Crystal & Space group & Case & Method & Remark & Result \\
\hline
NbW7 & P4/mmm & - & OFR2 & - & atomic volume 15.9 Å³/atom \\
ordered Sn₀.₁₂₅Ge₀.₅₆₂₅Si₀.₃₁₂₅ & R3m & - & PBEsol & - & atomic volume 23.2 Å³/atom \\
CaReF₆ & R3̄ & -0.8% uniaxial deformation along [0001] & PBEsol & - & extinction coefficient k at 589 nm 0.000 \\
L10 AuCu & - & +0.8% uniaxial deformation along [110] & EAM (force field) & doubtful: it relaxed to a cell whose proportions differ from the given one's by over 8% & strain energy per atom 0.226 meV per atom; uniaxial stress (+ tensile, − compressive) 0.639 GPa \\